Calculated properties

At the GGA-PBEsol level, InAu4Sb3 in Cm (remark: doubtful: the cell and its end members may not have kept one structure) shows an excess enthalpy over a mechanical mixture of P21/m AuSb and P21/m AuIn of 7.284 meV/atom.